Compound	Case	Method	Remark	Total-energy change per substitution of NH for O on the bare film, with uptake of NH3 and release of H2O (negative when energetically favoured) [eV]
vacuum-separated HfO2 (001) slab containing 6 cation planes and constructed from the tetragonal structure (space group P42/nmc)	indices for (a, b, c) = (3.6, 3.6, 5.2) Å, substitutional NH on O sites, 1 per 25 Å² on each side	HSE06 on r²SCAN+rVV10 geometries	not checked against measurements; the bare film is only metastable; it may have no barrier to the lower form; only metastable	0.959